DFT results

Compound; System; Theory; Remark; C_Q(¹⁷O) [MHz]
InGaZnO4 (amorphous, quench rate = 270 K/ps); "O atom (bonded to 3 In and 1 Ga; 3.00 Å from the defect) at an O vacancy holding one H (charge +1; as H on metal; the missing O was bonded to 1 In, 1 Ga and 1 Zn; nearest metals Ga at 1.8 Å, Zn at 1.9 Å, In at 2.2 Å, Zn at 3.2 Å and Ga at 3.2 Å)"; LAK on r2SCAN geometries; "such values missed their lab check; a learned potential made the glass"; -2.52